With rev-vdW-DF2, we obtain for Si₂Cl₆ on the bare tantalum (110) surface (coverage 0.81 per nm², intact) (remark: at best metastable, as a reacted form is lower in r2SCAN+rVV10) a shortest bond from adsorbate Cl to surface Ta of 2.93 Å.
With PBE0-D3(BJ), we obtain for gaseous BiH2(OiPr) a dipole moment of 1.41 D, a HOMO energy of -7.36 eV, a calculated HOMO-LUMO gap of 6.20 eV, a zero-point energy of 289.0 kJ/mol, a standard entropy at 298 K of 380 J/(mol K) and a harmonic wavenumber of the strongest infrared band of 1783 cm-1.
With r2SCAN-D4//ωB97X-D3(BJ), we obtain for an intermediate in the gas-phase ligand-exchange reaction MoO₂Cl₂ + BH₃ → MoH(O)₂Cl + BH₂Cl (singlet, whose only reacting bonds are the old Mo-Cl and the new Mo-H, off the path) (remark: not checked against measurements) an enthalpy at 298 K relative to the separated reactants of -76.6 kJ/mol.
Calculations on the band of the antisymmetric C-H stretch of CH3 bonded to N (the lower in wavenumber of 2 such; 3 modes per cell) at the reacting site before the step O-H* + O-Hf(NEtMe)3* → (O)2Hf(NEtMe)2* + HNEtMe (earlier: Hf(NEtMe)4 binds at O-H and loses NEtMe as HNEtMe) on amorphous SiO₂ surface carrying 4.1 × 10¹⁴ OH/cm² (1.5 nm² cell) with PBEsol (remark: not checked against measurements; one small patch, and a learned potential made the glass; rough, from few k-points) yield an infrared intensity (per cell, summed over both in-plane directions) of 140 km/mol.